Simulation summary

Within r²SCAN on r²SCAN+rVV10 geometries, a surface Ge atom (bonded to 4 Ge, and to W of the adsorbate; 1.9 Å below the adsorbate-free surface's top heavy atom) beside the adsorbed product of the step WF5* → WF4* + F* (earlier: WF6 dissociates at its bond to F) on adsorbate-free Ge(100) with buckled Ge-Ge dimers in a p(2×2) arrangement (coverage 0.78 × 10¹⁴ cm⁻²) (remark: the product may have lower forms) is found to have an atoms-in-molecules (AIM) charge on Ge in the ground state of -0.20 e.
Within r2SCAN meta-GGA, an Al–Ge defect pair (Al_Y–Ge_Y) in bixbyite Y2O3 (charge -1, on the Y site with 6 O at 2.25 to 2.33 Å and the Y site with 6 O at 2.28 Å, atom: Ge with 3 O at 1.90 to 2.04 Å, part of the defect) is found to have a QTAIM atomic charge of Ge in the ground state of 1.27 e.